We ran r2SCAN+rVV10 on initially bare amorphous HfO2, after replacing 7.5 O per nm² by 2 Cl each (1.20 nm² cell) (remark: a rebuilt layer, which a real surface needn't reach; one patch of a glass that a learned potential made; the slab may be too thin) and found that its number of back bonds broken in the simulation cell is 5.
We ran r2SCAN+rVV10 on initially bare Al(110), after adsorbing 6.7 S per nm² (0.90 nm² cell) (remark: a rebuilt layer, which a real surface needn't reach) and found that its number of back bonds broken in the simulation cell is 14.